First-principles data

Nb₂PdS₃Se₃ [Cm, monoclinic] by HSE06+D3(BJ) (remark: doubtful: it includes the strain energy of another functional's geometry) => energy of mixing from PdNb2S6 and PdNb2Se6 in the C2/m structure 0.026 meV/atom